Simulation summary

| crystal | space group | case | method | remark | work function φ [eV] |
|---|---|---|---|---|---|
| Fe2Pd3Ni | C2/m | (100) surface, 11.8 Å film | DFT (PBEsol) | - | 4.41 |
| SrRuSi2(100) surface | P2_1/m, #11 | 9.0 Å thick film | DFT (PBEsol) | - | 2.50 |
| CaAg2Zn2(100) surface | I4/mmm, #139 | 8.3 Å thick film | DFT (r2SCAN) | - | 3.70 |
| PdAu4Al(010) surface | Amm2, #38 | 6.0 Å thick film | hybrid DFT (HSE06) | doubtful | 4.69 |
| ScRh6Ga5(010) surface | Cmmm, #65 | 12.8 Å thick film | DFT (r2SCAN) | - | 4.94 |
| Fe6Co(11-20) surface | R-3, #148 | 5.2 Å thick film | DFT (r2SCAN) | - | 4.31 |
| Zr2IrZn(010) surface | P2_1/m, #11 | 6.5 Å thick film | SG4 | - | 3.84 |
| HfTaSi(100) surface | P4/nmm, #129 | 5.7 Å thick film | hybrid DFT (HSE06) | - | 4.22 |
| NiAgCu4(10-10) surface | P-3m1, #164 | 6.7 Å thick film | DFT (PBEsol) | - | 4.69 |
| Au8Ga2Sb(110) surface | C2/m, #12 | 7.5 Å thick film | BEEF-vdW | doubtful: the cells may differ in a second way, such as a distortion that only some of them made, so their differences needn't come from the stated change | 4.83 |
| MgPtAs(110) surface | F-43m, #216 | 12.8 Å thick film | DFT-LDA | - | 4.19 |
| Mn2Bi3 | - | film, in (0001) orientation,, ~9 Å thick, outermost Mn replaced by Cr | HSE03 | - | 3.68 |
| TaNb2W8(001) surface | C2/m, #12 | 13.7 Å thick film | DFT (PBEsol) | - | 3.98 |
| Y5Te | P4/mmm | (110) surface, 13.4 Å film | rev-vdW-DF2 | - | 3.21 |
| TiZrTaSe6 | - | sheet | DFT-LDA | - | 5.38 |
| Hf3ZrPd2(110) surface | P4mm, #99 | 9.3 Å thick film | hybrid DFT (HSE06) | - | 3.73 |
| Au3Ag8(100) surface | C2/m, #12 | 13.1 Å thick film | hybrid DFT (HSE06) | - | 4.21 |
| HfZr2Ru3(10-10) surface | P-3m1, #164 | 7.9 Å thick film | hybrid DFT (HSE06) | - | 3.46 |
| YRhPdZn(110) surface | F-43m, #216 | 9.1 Å thick film | r2SCAN+D3(BJ)-ATM | - | 3.47 |
| Hf2Ta2NbC5(110) surface | I4/mmm, #139 | 9.0 Å thick film | r2SCAN+D3(BJ)-ATM | - | 3.39 |
| CaLa2Ni2(100) surface | Cmmm, #65 | 6.2 Å thick film | r2SCAN+rVV10 | - | 2.86 |
| MoRu4Al3(100) surface | I4/mmm, #139 | 4.2 Å thick film | DFT (PBEsol) | - | 4.85 |
| Rb2PdPtO4 | Amm2 | (010) surface, 12.1 Å film | hybrid DFT (HSE06) | - | 3.99 |
| L12 TiIr3(311) surface | - | 4.6 Å thick film | r2SCAN+SOC | - | 4.59 |